Calculated properties

Compound, System, Functional, Remark, Result
amorphous MoO3 with 4.1 OH per nm² (a model of molybdenum's native oxide), "reaction O-H* + Ru(tmm)(CO)3 → O-Ru(CO)3(tmm·H)* (Ru(tmm)(CO)3 = tricarbonyl(trimethylenemethane)ruthenium) at a full inhibitor layer of bis(dimethylamino)dimethylsilane (bound by SiMe2(NMe2)2 + H* → SiC4H12N* + C2H7N; 2.0 per nm²), less one molecule per cell,, 1.46 nm² cell", rev-vdW-DF2//r²SCAN+rVV10, not checked against measurements; an unconfirmed saddle; one patch of a glass that a learned potential made, "transition-state level, with the zero of energy at the separated reactants 0.63 eV; energy barrier with respect to the adsorbed state 1.40 eV; ΔE_TS = E_TS(with inhibitor) − E_TS(without inhibitor), best site on each surface 0.44 eV"
m-HfO2(-111) with surface hydroxyls present as bridging OH (2.3 nm⁻²) and terminal OH (2.3 nm⁻²), "reaction [C6H6N]* + Ru(EtCp)2 → EtCp* + [C6H6N]Ru(EtCp) (Ru(EtCp)2 = bis(ethylcyclopentadienyl)ruthenium) at a full inhibitor layer of aniline (bound by aniline + OH* → C6H6N* + H2O; 4.6 per nm²), less one molecule per cell,, 1.31 nm² cell, gas at 10 Pa", transition-state theory on ωB97M-V//r²SCAN+rVV10, "not checked against measurements; from a constrained structure, not a true saddle; with estimated vibrations", log10(k/s⁻¹) from the adsorbed state at 250 °C -49.3
bare Ru(0001), "reaction Mn(EtCp)2 → C14H17Mn* + H* (by C-H scission; Mn(EtCp)2 = bis(ethylcyclopentadienyl)manganese), 1.01 nm² cell, gas at 10 Pa", transition-state theory on r²SCAN+rVV10, this method missed its lab check on sticking probabilities; crowded by its periodic images; the gas's spin state is unsure, decadic logarithm of the reaction probability per incident molecule at 250 °C 0.0
"Cu (111), bare", "reaction Ir(MeCp)(chd) → C12H14Ir* + H* (by C-H scission; Ir(MeCp)(chd) = (1,3-cyclohexadiene)(methylcyclopentadienyl)iridium), 0.88 nm² cell, gas at 10 Pa", transition-state theory on optB88-vdW//r²SCAN+rVV10, r2SCAN+rVV10 missed its lab check on sticking probabilities; with estimated vibrations, "E_a(from adsorbed state, 250 °C) in the Arrhenius rate law 0.99 eV; log10(k/s⁻¹) from the adsorbed state at 250 °C 2.9; common logarithm of the rate coefficient for the reverse process (per second) at 250 °C 5.8; decadic logarithm of the reaction probability per incident molecule at 250 °C -7.3"
bare TiN(100), "reaction Ru(EtCp)(NC4H4) → Ru(EtCp)* + NC4H4* (Ru(EtCp)(NC4H4) = (ethylcyclopentadienyl)(pyrrolyl)ruthenium), 1.16 nm² cell", optB88-vdW//r²SCAN+rVV10, "r2SCAN+rVV10 missed its lab check on barriers; a higher saddle may lie on the way; an approximate top, which may be no true saddle", "transition-state level, with the zero of energy at the separated reactants -0.59 eV"
"hydroxylated monoclinic ZrO2(-111), with 4.5 bridging OH per nm²", "reaction [C2H3O2]* + HfCl4 → Cl* + [C2H3O2]HfCl3* at a full inhibitor layer of acetic acid (bound by AcOH + OH* → C2H3O2* + H2O; 4.5 per nm²), less one molecule per cell,, 1.33 nm² cell", r²SCAN+rVV10, not checked against measurements; a higher saddle may lie on the way; an unconfirmed saddle, "transition-state level, with the zero of energy at the separated reactants -2.06 eV; energy barrier with respect to the adsorbed state 0.24 eV"
a-Si3N4 with an areal density of 4.3 per nm² for NH2 and 4.3 per nm² for NH, "reaction N-H* + HfCl4 → N-HfCl3* + HCl at a full inhibitor layer of pinacolborane (bound by HBpin + H* → BC6H12O2* + H2; 1.7 per nm²), less one molecule per cell,, 1.16 nm² cell", r²SCAN+rVV10, not checked against measurements; its edge-sharing tetrahedra may be unusually reactive; one patch of a glass that a learned potential made; the slab has a lower form, "transition-state level, with the zero of energy at the separated reactants -1.22 eV; energy barrier with respect to the adsorbed state 0.83 eV; ΔE_TS = E_TS(with inhibitor) − E_TS(without inhibitor), best site on each surface 0.06 eV; reaction energy from the separated reactants to the adsorbed products -1.33 eV; overall reaction energy, separated reactants to separated products -0.76 eV"
"Mo (110), bare", "reaction Mo(CO)6 → Mo(CO)5* + CO* at a full inhibitor layer of iodoethane (bound by EtI → C2H5* + I*; 2.6 per nm²), less one molecule per cell,, 1.54 nm² cell, gas at 10 Pa", transition-state theory on r²SCAN+rVV10, "not checked against measurements; from a constrained structure, not a true saddle; other bonds change too; the inhibitors move aside, over an unknown barrier; the rate leaves out the wait in a deeper state, so may be far too fast; the top is only an upper limit; the top may be a constrained point on the way into the layer; with estimated vibrations", common logarithm of the rate coefficient for the reverse process (per second) at 250 °C -13.4; decadic logarithm of the reaction probability per incident molecule at 250 °C 0.0
H/Ge(100)-(2×1) at one H per dimer atom, "B2H6 adsorbed, 1.28 nm² cell", r²SCAN+rVV10, -, "change in the cell's dipole moment on adsorption (positive if its positive end points outward) -0.01 e Å; vibrational zero-point term in the adsorption energy 0.02 eV; entropy change on adsorption (harmonic approximation, 250 °C, 1 bar) -114 J/(mol K)"
a-SiO2 (F coverage: 4.1 nm⁻²), "reaction MoOCl4 → MoOCl3* + Cl*, 1.45 nm² cell, gas at 10 Pa", transition-state theory on rev-vdW-DF2//r²SCAN+rVV10, this method missed its lab check on sticking probabilities; one patch of a glass that a learned potential made; the slab has a lower form; with estimated vibrations, "lg(r_net / s⁻¹) per site, competing pathways excluded, T = 150 °C -26.8; lg(r_net / s⁻¹) per site, competing pathways excluded, T = 250 °C -21.9; lg(r_net / s⁻¹) per site, competing pathways excluded, T = 350 °C -18.5; lg(r_net / s⁻¹) per site, competing pathways excluded, T = 450 °C -16.1"
bare W(110), "(cyclopentadienyl)trimethoxohafnium adsorbed on a full inhibitor layer of aniline (bound by aniline → C6H6N* + ½ H2; 2.7 per nm²), less one molecule per cell,, 1.48 nm² cell, gas at 10 Pa", transition-state theory on r²SCAN+rVV10, not checked against measurements; with estimated vibrations, "log10(equilibrium coverage) of the molecularly adsorbed species at 250 °C, as a fraction of sites and with reactions neglected -8.1"
bare C54-TiSi2(001) slab, "reaction C6H6N* + H2O → aniline + OH* at a full inhibitor layer of aniline (bound by aniline → C6H6N* + H*; 4.5 per nm²), 1.57 nm² cell", optB88-vdW//r²SCAN+rVV10, r2SCAN+rVV10 missed its lab check on layers' densities and losses; the slab has a lower form, "reaction energy from the separated reactants to the adsorbed products -0.72 eV; overall reaction energy, separated reactants to separated products 0.99 eV; desorption energy of the gaseous by-product 1.71 eV"
bare amorphous Al2O3 surface, "tetrakis(tert-butoxo)hafnium adsorbed, 1.11 nm² cell", r²SCAN+rVV10, crowded by its periodic images; one patch of a glass that a learned potential made, "change in the cell's dipole moment on adsorption (positive if its positive end points outward) 0.80 e Å; vibrational zero-point term in the adsorption energy 0.13 eV; entropy change on adsorption (harmonic approximation, 250 °C, 1 bar) -296 J/(mol K)"
"bare TaN(100) (cubic, distorted)", "tetrakis(dimethylamido)hafnium adsorbed on a full inhibitor layer of aniline (bound by aniline → C6H6N* + ½ H2; 3.9 per nm²), less one molecule per cell,, 1.54 nm² cell", rev-vdW-DF2//r²SCAN+rVV10, not checked against measurements; its electronic state is in doubt; the ideal slab's distortion is peculiar to this cell, "molecular E_ads, negative for exothermic adsorption -0.83 eV"
"hydroxylated hexagonal La2O3(0001), with 10.0 OH per nm²", "reaction Ru(dmbd)(CO)3 → Ru(dmbd)(CO)2* + CO (Ru(dmbd)(CO)3 = tricarbonyl(2,3-dimethylbutadiene)ruthenium), 1.20 nm² cell", r²SCAN+rVV10, "the slab has a lower form; the surface has many forms, and lower ones may exist", "length of the Ru-O bond created by the reaction, measured in the product 2.20 angstrom"
"model ruthenium native oxide, disordered RuO2 on Ru(0001), OH density 3.8 per nm²", "reaction [C5H7O2]* + MoCl5 → Cl* + [C5H7O2]MoCl4* at a full inhibitor layer of acetylacetone (enol) (bound by Hacac + OH* → C5H7O2* + H2O; 2.5 per nm²), 1.57 nm² cell", optB88-vdW//r²SCAN+rVV10, "not checked against measurements; from a constrained structure, not a true saddle; its electronic state is in doubt; one patch of a glass that a learned potential made; the top may be a constrained point on the way into the layer", "transition-state level, with the zero of energy at the separated reactants 0.28 eV; energy barrier with respect to the adsorbed state 2.11 eV"